Crystal; System; Theory; Remark; Bonded O–C distance [Å]; Bonded O–Si distance [Å]; H···acceptor distance of the hydrogen bond accepted from O [Å]; Vertical position with respect to the top non-H surface atom prior to adsorption [Å]
hydroxylated α-cristobalite SiO2(101) (single silanols, 4.9 OH/nm²); "O atom (in C4H11O3Si; bonded to C and Si; accepting an H bond from O) of the adsorbed product of the step O-Si(OEt)3* + H2O → O-Si(OH)(OEt)2* + EtOH (earlier: Si(OEt)4 binds at O-H and loses OEt as EtOH), adsorbate coverage of 0.61 per nm²"; r2SCAN+rVV10; the product may have lower forms; 1.45; 1.63; 1.83; 1.4